tetragonal ordered K0.5Na0.5NbO3 [P4/mmm]
functional: SevenNet-l3i5+D3(BJ) (machine-learned potential)
ΔH_mix relative to KNbO3 (Pm-3m) and NaNbO3 (Pm-3m): 0.450 meV/atom